Within a collision-limit estimate on PBE0-D3(BJ), the gas-phase reaction Ti(NCO)4 → Ti(NCO)3 + NCO (remark: not checked against measurements) is found to have a log10 k∞ (s⁻¹), upper bound, 200 °C of -24.5, a log10 k∞ (s⁻¹), upper bound, 300 °C of -16.8 and a log10 k∞ (s⁻¹), upper bound, 400 °C of -11.4.

Within a collision-limit estimate on CCSD(T)//PBE0-D3(BJ), the gas-phase reaction GaBr3(py) → GaBr3 + pyridine (py: pyridine) (remark: not checked against measurements) is found to have a log10 k∞ (s⁻¹), upper bound, 200 °C of 2.2, a log10 k∞ (s⁻¹), upper bound, 300 °C of 4.9 and a log10 k∞ (s⁻¹), upper bound, 400 °C of 6.8.

Within a collision-limit estimate on ωB97M-V//PBE0-D3(BJ), the gas-phase reaction [AlH2F]2 → 2 AlH2F (remark: not checked against measurements) is found to have a log10 k∞ (s⁻¹), upper bound, 200 °C of -1.2, a log10 k∞ (s⁻¹), upper bound, 300 °C of 2.2 and a log10 k∞ (s⁻¹), upper bound, 400 °C of 4.5.

Within a collision-limit estimate on r2SCAN-D4//PBE0-D3(BJ), the gas-phase reaction Si(OH)(OtBu)3 → Si(OH)(OtBu)2 + OtBu (remark: not checked against measurements) is found to have a log10 k∞ (s⁻¹), upper bound, 200 °C of -33.0, a log10 k∞ (s⁻¹), upper bound, 300 °C of -23.5 and a log10 k∞ (s⁻¹), upper bound, 400 °C of -16.9.

the gas-phase reaction W(NtBu)2(NEt2)2 → W(NtBu)2(NEt2) + NEt2 was studied in a collision-limit estimate on ωB97M-V//PBE0-D3(BJ) (remark: not checked against measurements), where its log10 k∞ (s⁻¹), upper bound, 200 °C equals -17.5, its log10 k∞ (s⁻¹), upper bound, 300 °C equals -10.8 and its log10 k∞ (s⁻¹), upper bound, 400 °C equals -6.1.

Within a collision-limit estimate on ωB97M(2)//PBE0-D3(BJ), the gas-phase reaction SiMe3(NHiPr) → SiMe3 + NHiPr (remark: not checked against measurements) is found to have a log10 k∞ (s⁻¹), upper bound, 200 °C of -28.4, a log10 k∞ (s⁻¹), upper bound, 300 °C of -20.0 and a log10 k∞ (s⁻¹), upper bound, 400 °C of -14.1.

the gas-phase reaction [ZnMe(OEt)]2 → 2 ZnMe(OEt) was studied in a collision-limit estimate on ωB97M-V//PBE0-D3(BJ) (remark: not checked against measurements), where its log10 k∞ (s⁻¹), upper bound, 200 °C equals 2.3, its log10 k∞ (s⁻¹), upper bound, 300 °C equals 5.3 and its log10 k∞ (s⁻¹), upper bound, 400 °C equals 7.4.

the gas-phase reaction Sc(acac)3 → Sc(acac)2 + acac (acac: acetylacetonato) was studied in a collision-limit estimate on ωB97M(2)//PBE0-D3(BJ) (remark: not checked against measurements; the functionals disagree widely), where its log10 k∞ (s⁻¹), upper bound, 200 °C equals -34.4, its log10 k∞ (s⁻¹), upper bound, 300 °C equals -24.7 and its log10 k∞ (s⁻¹), upper bound, 400 °C equals -18.0.

the gas-phase reaction GeCl3(NCO) → GeCl3 + NCO was studied in a collision-limit estimate on CCSD(T)//PBE0-D3(BJ) (remark: not checked against measurements), where its log10 k∞ (s⁻¹), upper bound, 200 °C equals -24.4, its log10 k∞ (s⁻¹), upper bound, 300 °C equals -16.9 and its log10 k∞ (s⁻¹), upper bound, 400 °C equals -11.7.

Within a collision-limit estimate on PBE0-D3(BJ), the gas-phase reaction Zr(NH2)(OMe)3 → Zr(NH2)(OMe)2 + OMe (remark: not checked against measurements) is found to have a log10 k∞ (s⁻¹), upper bound, 200 °C of -30.1, a log10 k∞ (s⁻¹), upper bound, 300 °C of -21.5 and a log10 k∞ (s⁻¹), upper bound, 400 °C of -15.4.

the gas-phase reaction YCp2(tBu) → YCp2 + tBu was studied in a collision-limit estimate on PBE0-D3(BJ) (remark: not checked against measurements), where its log10 k∞ (s⁻¹), upper bound, 200 °C equals -4.1, its log10 k∞ (s⁻¹), upper bound, 300 °C equals 0.2 and its log10 k∞ (s⁻¹), upper bound, 400 °C equals 3.2.

the gas-phase reaction Ta(NEt)Br3 → Ta(NEt)Br2 + Br was studied in a collision-limit estimate on ωB97M-V//PBE0-D3(BJ) (remark: not checked against measurements), where its log10 k∞ (s⁻¹), upper bound, 200 °C equals -25.9, its log10 k∞ (s⁻¹), upper bound, 300 °C equals -18.3 and its log10 k∞ (s⁻¹), upper bound, 400 °C equals -13.0.

the gas-phase reaction BH2(OtBu) → BH(OtBu) + H was studied in a collision-limit estimate on CCSD(T)//PBE0-D3(BJ) (remark: not checked against measurements), where its log10 k∞ (s⁻¹), upper bound, 200 °C equals -30.7, its log10 k∞ (s⁻¹), upper bound, 300 °C equals -22.4 and its log10 k∞ (s⁻¹), upper bound, 400 °C equals -16.5.

Within a collision-limit estimate on ωB97M-V//PBE0-D3(BJ), the gas-phase reaction Ni(CO)3(NMe3) → Ni(CO)2(NMe3) + CO (remark: not checked against measurements) is found to have a log10 k∞ (s⁻¹), upper bound, 200 °C of 8.3, a log10 k∞ (s⁻¹), upper bound, 300 °C of 10.1 and a log10 k∞ (s⁻¹), upper bound, 400 °C of 11.4.

the gas-phase reaction TaCl3(OiPr)2 → TaCl3(OiPr) + OiPr was studied in a collision-limit estimate on PBE0-D3(BJ) (remark: not checked against measurements), where its log10 k∞ (s⁻¹), upper bound, 200 °C equals -23.5, its log10 k∞ (s⁻¹), upper bound, 300 °C equals -15.8 and its log10 k∞ (s⁻¹), upper bound, 400 °C equals -10.4.

the gas-phase reaction RuCp(allyl)(CO) → Ru(allyl)(CO) + Cp was studied in a collision-limit estimate on PBE0-D3(BJ) (remark: not checked against measurements), where its log10 k∞ (s⁻¹), upper bound, 200 °C equals -24.3, its log10 k∞ (s⁻¹), upper bound, 300 °C equals -16.3 and its log10 k∞ (s⁻¹), upper bound, 400 °C equals -10.8.